Computed values

reaction Ru(C2H4)Cp(CO)2* → RuCp(CO)2* + C2H4* on Ru(10-11)
functional: harmonic transition-state theory on RPBE//rev-vdW-DF2
remark: DFT didn't follow the whole path
log10 of the reverse reaction rate per site in s⁻¹ at unit coverages and 300 °C: 4.1

Mo(PF<sub>2</sub>)<sub>2</sub>(PF<sub>3</sub>)<sub>3</sub>(a) → Mo(PF<sub>2</sub>)(PF<sub>3</sub>)<sub>3</sub>(a) + PF<sub>2</sub>(a) on the molybdenum (110) surface
functional: harmonic transition-state theory on r2SCAN+rVV10//rev-vdW-DF2
remark: the same calculation in rev-vdW-DF2 missed its lab check on barriers; the path may not begin at the reactant's pose
log10 of the reverse reaction rate per site in s⁻¹ at unit coverages and 300 °C: 8.0

the reaction CCHCHCHCHC* → CHCHCHC* + CHC* on Si-terminated C54-TiSi2(111)
functional: harmonic transition-state theory on rev-vdW-DF2
remark: this method missed its lab check on barriers; the surface itself rearranges; the barrier may be far too high, as the path may not begin at the reactant's lowest pose
log10 of the reverse reaction rate per site in s⁻¹ at unit coverages and 300 °C: 6.1

the reaction NH* + O* → OH* + N* on Si-terminated tetragonal MoSi2(112)
functional: harmonic transition-state theory on RPBE//rev-vdW-DF2
remark: the surface itself rearranges
log10 of the reverse reaction rate per site in s⁻¹ at unit coverages and 300 °C: 6.5